Calculated properties

Crystal, Symmetry, Case, Functional, Result
AlScSi2O7, #5, constrained to the LuAlSi2O7 lattice, r²SCAN, avg. NN distance rNN 1.700 angstrom; average distance from the Sc site to its 6 nearest neighbors 2.192 angstrom
LaZn3, Pmmn, on the lattice of LaAl3, r²SCAN, avg. NN distance rNN 2.798 angstrom; mean distance between the Zn site and its first-shell neighbors 2.953 angstrom
W5V3, #229, constrained to the Ta3W5 lattice, r²SCAN, avg. NN distance rNN 2.782 angstrom; average distance from the V site to its 8 nearest neighbors 2.782 angstrom
HfZnLa2O6, #148, constrained to the La2ZnPtO6 lattice, r²SCAN, avg. NN distance rNN 2.106 angstrom; average distance from the Hf site to its 6 nearest neighbors 2.042 angstrom